DFT results

crystal & space group & method & result \\
\hline
Ba3CdRe2O9 & P-3m1 & r2SCAN & mean Bader charge (Ba) 1.60 e; mean Bader charge (Cd) 1.37 e; mean Bader charge (Re) 2.51 e; mean Bader charge (O) -1.24 e \\
tetragonal Ni₂Mg₄La & P4₂/mnm & r2SCAN & width of hyperbolic range 0.00 eV; mean interband ε2 from 800 to 2500 nm 51 \\
SrPdAl6 & P4/mmm & r2SCAN & electrons per atom (filled shells, Pd 4d) 9.3; band centre from the Fermi level (filled shells, Pd 4d) -4.34 eV; electrons per atom (filled shells, Al 3p) 2.3; band centre from the Fermi level (filled shells, Al 3p) -3.07 eV \\
Sr3Zn2Al7 & R-3m & r2SCAN & permittivity at 633 nm (ε1) -8.3; permittivity at 633 nm (ε2) 26 \\
tetragonal InRh₂Nd₂ & P4/mbm & r2SCAN & elastic constant (C11) 123 GPa; elastic constant (C12) 78.6 GPa; elastic constant (C13) 80.8 GPa; elastic constant (C33) 122 GPa; elastic constant (C44) 41.5 GPa; elastic constant (C66) 29.2 GPa \\
monoclinic ScCoAc₂O₆ & C2/m & r2SCAN+U & nearest neighbours (Co–O) 1.92 Å; nearest neighbours (Sc–O) 2.06 Å; nearest neighbours (Ac–O) 2.60 Å \\
CsKRhCl6 & P312 & r2SCAN+rVV10 & nearest neighbours (Rh–Cl) 2.33 Å; nearest neighbours (K–Cl) 3.09 Å; nearest neighbours (Cs–Cl) 3.40 Å \\
monoclinic Sn₂Ti₂ZnO₇ & C2/c & r2SCAN+rVV10 & mean Bader charge (Zn) 1.34 e; mean Bader charge (Ti) 2.22 e; mean Bader charge (Sn) 1.44 e; mean Bader charge (O) -1.24 e \\